{"compound": "Al8 Nb1 Ni2", "space_group": "Immm, orthorhombic", "method": "DFT-PBEsol", "average volume per atom [Å³/atom]": 15}
{"compound": "Mo1 Nb2 O8", "space_group": "Cmm2, orthorhombic", "system": "using the V2MoO8 cell parameters", "method": "PBEsol0", "strong optical absorption onset E_onset at 10 μm⁻¹ [eV]": 4.663, "optical reflectance for 589 nm light [%]": 13.93, "optical constant n at 589 nm": 2.191, "optical extinction coefficient at a wavelength of 589 nm": 0.000, "optical constant n at 193 nm": 2.922, "optical extinction coefficient at a wavelength of 193 nm": 0.914}